Computed values

Compound	Space group	Method	Bulk modulus [GPa]
InSc2N	P6_3/mmc, hexagonal	PET-OMat-S (machine-learned potential)	85
Al2Cd2Se5	P-3m1, trigonal	rVV10	40
V4Rh	C2/m	DFT-PBEsol	226
ZrTi5Sn2	I4/mmm	DFT-PBEsol	119
MgHg2WN4	I-42m	DFT-PBEsol	124
ordered In0.6Ga0.4N	I-4m2, tetragonal	PET-OMAD-S (machine-learned potential)	147
CaCsAs	P4/nmm, tetragonal	DFT-PBEsol	22
Ir2Ti6TaHf3	R3m, rhombohedral	MACE-MPA-0 (machine-learned potential)	148